Calculated properties

Calculations on Ga2SbP (space group P-4m2) with r2SCAN meta-GGA yield an energy of mixing from GaP and GaSb in the F-43m structure of 78.98 meV/atom.